{"compound": "reaction Si3H8* → SiH3SiH2* + SiH3* on Si-terminated IrSi(011) (axes b < a < c) precovered with 4.4 PF3 per nm²", "system": "periodic surface cell of 1.57 square nanometres", "method": "RPBE//rev-vdW-DF2", "remark": "it binds differently on the clean surface; the clean surface's value is doubtful; further bonds break past the saddle", "ΔEa,app (covered − clean), with gas-phase reference states [eV]": 2.59}
{"compound": "Zn atom dissolved interstitially in amorphous La2Si2O7", "system": "charge +1 e, most stable site in each amorphous cell, cell-averaged", "method": "r2SCAN", "remark": "a learned potential made the glass; charge or spin leaves the guest in some cells", "Bader partial charge of zinc [e]": 1.05, "total magnetisation [μ_B]": 1}
{"compound": "non-crystalline In-Zn oxide of metal composition In:Zn = 1:1", "system": "O atom (bonded to 3 In and 1 Zn; 3.37 Å from the defect) at interstitial H (charge -1; as a hydroxyl; nearest metals In at 2.6 Å, In at 2.7 Å, In at 3.2 Å, In at 3.2 Å and In at 3.4 Å)", "method": "LAK on r2SCAN geometries", "remark": "such values missed their lab check; a learned potential made the glass; it may ionize in a larger cell; metals trap two of the electrons, and in HSE06 such forms are almost never as stable as charge +1", "¹⁷O quadrupolar coupling constant C_Q [MHz]": -2.45}
{"compound": "Si-O bond cleavage in Si(OH)F2-OH by H2F3⁻ in aqueous solution", "system": "3 additional explicit water molecules, 1 M etchant, associative mechanism", "method": "ωB97M-V/C-PCM//B3LYP-D4", "remark": "this method missed its lab check; the change with temperature is unreliable", "log₁₀(k_TST/s⁻¹) per bond (80 °C, [etchant] = 1 M)": 6.3}
{"compound": "am-Ga2O3", "system": "O atom (neighbours Ga at 1.84 Å (which has 4 O), Ga at 1.85 Å (4 O), Ga at 2.13 Å (5 O)), defect-free, melt-quenched sample 7, broadened by 1 eV, energy scale aligned to the experimental peak of ZnO", "method": "LAK with a full core hole on r2SCAN geometries", "remark": "not checked against measurements; a learned potential made the glass", "O K-edge absorption intensity at the top of peak 1 of 4 (as a cross section) [Mb]": 1.14, "absolute height of the 2nd of 4 peaks in the oxygen K-edge absorption spectrum [Mb]": 0.87, "absolute height of the 3rd of 4 oxygen K-edge absorption peaks [Mb]": 0.43, "O K-edge XAS peak cross-section (peak 4 of 4) [Mb]": 0.39}
{"compound": "[Sr(C2H7O7P2)(H2O)7]+ in aqueous media", "system": "capped square antiprismatic, singlet, ligand bound by 2 phosphoryl O, protonated at alcohol O and phosphoryl O ×3; ligand, in any protonation state: 1-hydroxyethane-1,1-diphosphonate", "method": "ωB97M-V/SMD//B3LYP-D4 with no outer waters", "HOMO level [eV]": -10.187, "E_LUMO (possibly a diffuse state) [eV]": 0.359, "Gibbs energy of solvation in a continuum solvent [kJ mol⁻¹]": -427.7, "dipole moment μ about the centre of mass [D]": 19.85}
{"compound": "structurally amorphous Ru60Al15N25", "system": "melt-quench model", "method": "PBEsol", "remark": "its elements have begun to separate, so it may depend on the cell's size; a learned potential made the glass", "density [g/cm^3]": 9.18}
{"compound": "β-Si3N4(0001) with 6.0 OH and 6.0 NH per nm²", "system": "etch step (*N)Si(OH)3 + H2O(g) → *NH + Si(OH)4(g) (H2O breaking the last Si-N back bond, with a neighbouring group of the surface as the proton's relay; once the site has reacted with 2 H2O), 1.50 nm² cell", "method": "r2SCAN+rVV10", "remark": "not checked against measurements; the reference surface relaxed to a lower form; the surface is metastable, as it has a lower form", "adsorption energy ΔE_ads of the unreacted species (more negative = more strongly bound) [eV]": -0.68, "E(separated products) − E(separated reactants) [eV]": 0.27, "overall reaction energy at the best site identified (reactants and products both separated) [eV]": -0.04, "energy of the adsorbed products relative to the separated reactants [eV]": -0.78}
{"compound": "theta-Al2O3", "space_group": "C2/m", "system": "N on O's site next to N on O's site, charge +1, spin 1/2, on the O site with 3 Al at a mean 1.79 Å and the O site with 3 Al at a mean 1.79 Å, about C2h symmetry, nucleus: Al with 5 O at 1.85 to 2.00 Å and 1 N at 2.04 Å, 2.04 Å from the atom with the most spin, mean of 2 alike", "method": "DD-PBE0 on HSE06 geometries", "remark": "this charge is never the stable one; the isotropic part lacks core polarization", "a_iso(²⁷Al) [MHz]": -12.1, "²⁷Al anisotropic hyperfine constant b (A∥ = a + 2b) [MHz]": 0.47}
{"compound": "bilayer of ZrSSe (S-Zr-Se from the bottom) in AbC AbC stacking", "system": "anion positions in capital letters, lowest atomic plane first", "method": "r2SCAN+rVV10", "remark": "not checked against measurements", "electrostatic potential offset between vacuum plateaus (top minus bottom) [mV]": -114.5, "areal density of electrons transferred from the bottom to the top layer [×10¹² cm⁻²]": -0.28}
{"compound": "OsSi", "space_group": "Pm-3m", "system": "free-standing 0.57 nm diameter [100] nanowire, 6 atoms per repeat, as Os3Si3", "method": "RPBE on rescaled r2SCAN geometries", "remark": "functionals differ widely on its moments; its moments gain little, and may vanish with more k-points", "DOS at EF [states/(eV atom)]": 0.897}
{"compound": "O-precovered Ru(10-15) (13.3 O per nm²) with adsorbed CH3C(CH)CHC(CH2)CH3", "system": "periodic surface cell of 1.35 square nanometres", "method": "optB88-vdW//rev-vdW-DF2", "remark": "the same calculation in rev-vdW-DF2 missed its lab check on clean surfaces; the layer rearranges into a higher form than its reference, and a lower one may exist; the search may have missed a lower arrangement of the layer", "formation energy relative to CH4(g) and H2(g) [eV]": 6.66, "shift in adsorption energy vs. the clean surface (positive if weaker) [eV]": 2.32}
{"compound": "hydroxylated α-cristobalite SiO2(101) (single silanols, 4.9 OH/nm²)", "system": "band of the O-H stretch of weakly hydrogen-bonded OH bonded to Si (the lower in wavenumber of 2 such; 2 modes per cell) at the reacting site before the step O-H* + HfCp(NMe2)3 → O-Hf(C5H5)(NMe2)2* + HNMe2, slab model with a cell area of 1.6 nm²", "method": "r2SCAN+rVV10", "remark": "not checked against measurements", "per-cell infrared absorption intensity for light polarized normal to the surface [km/mol]": 36}
{"compound": "hexagonal Pd2Si", "space_group": "P-62m", "system": "suspended 0.96 nm diameter [2-1-10]-oriented nanowire, 33-atom Pd22Si11 repeat unit", "method": "RPBE on rescaled r2SCAN geometries", "remark": "partly reconstructed from the ideal cut", "DOS at EF [states/(eV atom)]": 0.865}
{"compound": "non-crystalline In-Ga oxide of metal composition In:Ga = 1:5", "system": "O atom (bonded to 3 Ga at 1.81 to 1.98 Å), quenched, defect-free, sample ID 7", "method": "r2SCAN with semicore states", "remark": "such values missed their lab check; a learned potential made the glass", "¹⁷O quadrupolar coupling constant C_Q [MHz]": 5.94}
{"compound": "HfSiO4", "space_group": "I41/amd", "system": "B on Si's site next to La on Hf's site, in its lowest form at each charge", "method": "HSE06", "remark": "the supercell may bias an open shell's anisotropy; not checked against measurements", "lowest eigenvalue of the elastic dipole tensor in charge state -1, with the Fermi level at the VBM (positive for lattice expansion) [eV]": 14.6, "middle eigenvalue of the elastic dipole tensor, charge state -1, EF at the valence band maximum (positive for lattice expansion) [eV]": 15.4, "maximum principal elastic dipole, charge -1, EF − E_VBM = 0 (positive for expansion) [eV]": 17.8}